First-principles data

[r2SCAN meta-GGA] NbRu2Cu [P4/mmm]: volume per atom = 14.0 Å³ per atom
[DFT (PBEsol)] Rb3KH4 [Cmmm]: static k value = 8.5
[r2SCAN meta-GGA] SnSi7 [P-4m2], on the lattice of GeSi7: mean NN distance = 2.345 Å, mean distance d_avg of the 4 nearest atoms from the Sn site = 2.493 Å
[HSE06 hybrid DFT] TaRu2 [Cmmm] (remark: without LO-TO splitting): highest Γ-point phonon frequency = 235 1/cm
[DFT (PBEsol)] Al3AsSb2 [P3m1]: formation enthalpy = -0.20 eV per atom
[WC] BaLaPd2Ga2 intermetallic [P-3m1]: near-Fermi-level density of states (DOS, window half-width ≈ 0.2 eV) = 0.802 states/eV per atom
[SOGGA11] AuIn2 [Fm-3m], +0.75% uniaxial strain along [110] (remark: without LO-TO splitting): highest Γ-point phonon frequency = 124 1/cm
[DFT (PBEsol)] Cs3Ag2Cl2Br3 [I4/mmm], uniaxial [110] strain of -1%: volume per atom = 35.3 Å³ per atom
[PET-OMAD-S (machine-learned potential)] strontium aluminum carbide (SrAl2C2) [P-3m1]: G_Hill = 96.15 GPa, VRH-averaged elastic modulus E = 225.4 GPa, elastic stiffness c11 = 244.2 GPa, elastic stiffness c12 = 51.20 GPa, elastic stiffness c13 = 50.89 GPa, elastic stiffness c33 = 236.4 GPa
[DFT (PBEsol)] CdHg3ZnS5 [R3m], at 2 GPa: lowest Γ-point phonon frequency excluding acoustic modes (imaginary reported as negative) = 18.09 1/cm
[GAM] cerium silver germanide (CeAgGe) [P6_3mc] (remark: doubtful: it relaxed to a cell whose proportions differ from the given one's by over 8%): magnetic moment = 0.40 μB per atom
[MS2] Ga2Al2S2TeSe3 [P1] (remark: doubtful: it includes the strain energy of another functional's geometry): GaAlSSe2–GaAlSTe2 mixing energy (Cc endmembers as reference) = 3.356 meV/atom
[HSE12s] calcium nickel silver silicide (CaNiAgSi2) [I-4m2]: elastic stiffness c33 = 162.5 GPa, elastic stiffness c44 = 46.53 GPa, polycrystalline Poisson's ratio ν (Hill average) = 0.311, longitudinal wave velocity of the polycrystalline aggregate = 5.492 km s⁻¹, transverse acoustic velocity v_T in polycrystalline form = 2.877 km s⁻¹, elastic Debye temperature θ_D = 371.5 K
[MACE-MPA-0 (machine-learned potential)] Ag2GeCdCl6 [R3]: G_Hill = 8.03 GPa, VRH-averaged elastic modulus E = 22.45 GPa, elastic stiffness c11 = 52.23 GPa, elastic stiffness c12 = 34.75 GPa, elastic stiffness c13 = 29.36 GPa, elastic stiffness c33 = 43.08 GPa
[DFT (PBEsol)] LaCu2Al [P63/mmc]: bulk modulus = 78 GPa
[PET-MAD-S 1.6 (machine-learned potential)] CuBiOTe [P4/nmm], +1.5% uniaxial strain along [100] (remark: without LO-TO splitting): highest Γ-point phonon frequency = 378 1/cm
[PET-MAD-S 1.6+D3(BJ) (machine-learned potential)] LiZrPdAl intermetallic [F-43m]: lowest Γ-point phonon frequency excluding acoustic modes (imaginary reported as negative) = 176.4 1/cm
[DFT (PBEsol)] ScSbS [P4/nmm]: ρ_0λ within the basal plane = 9.684 10⁻¹⁶ Ω m², bulk resistivity × MFP, c direction = 185.4 10⁻¹⁶ Ω m², polycrystalline Poisson's ratio ν (Hill average) = 0.221, longitudinal wave velocity of the polycrystalline aggregate = 5.018 km s⁻¹, transverse acoustic velocity v_T in polycrystalline form = 3.004 km s⁻¹, elastic Debye temperature θ_D = 354.8 K
[PET-OMat-S (machine-learned potential)] InGaNBi [Pmn2_1]: formation enthalpy = 0.18 eV per atom
[GW (G0W0@r2SCAN)] ordered In0.8Al0.2Sb [R3m]: calculated energy gap = 0.66 eV
[PET-MAD-S 1.6 (machine-learned potential)] hafnium platinum germanide (HfPtGe) [P-62m]: lowest Γ-point phonon frequency excluding acoustic modes (imaginary reported as negative) = 43.16 1/cm
[r2SCAN meta-GGA] zirconium osmium germanide (ZrOsGe) [P-62m]: length of lattice vector a = 6.731 Å, lattice parameter c = 3.811 Å, theoretical density = 11.80 g/cm³, mean NN distance = 2.621 Å
[HISS] As3GaN4 [P3m1]: near-Fermi-level density of states (DOS, window half-width ≈ 0.2 eV) = 0.088 states/eV per atom
[r2SCAN meta-GGA] Pd3Ag [Pm-3m], -2.25% biaxial strain in the (001) plane, other dimensions held: calculated energy gap = 0.00 eV